According to r2SCAN+rVV10, FePt12In3 in P4/mmm has a mean density of states in a window of roughly ±0.4 eV centred on E_F of 0.616 states/eV per atom, a spin polarization near the Fermi level of 3.55 % and a maximum spin magnetic moment on a single atom of 3.626 Bohr magnetons. At the HSE06 hybrid DFT level, a neutral zinc-on-platinum antisite defect in ScPt2Zn3 in P6/mmm (36-atom host supercell) shows a mean density of states in a window of roughly ±0.4 eV centred on E_F of 0.400 states/eV per atom. According to r2SCAN meta-GGA, CaRuNiSi2 in I-4m2 has a mean density of states in a window of roughly ±0.4 eV centred on E_F of 0.389 states/eV per atom. At the OFR2 level, ZrIrCuGa in F-43m shows a mean density of states in a window of roughly ±0.4 eV centred on E_F of 0.607 states/eV per atom.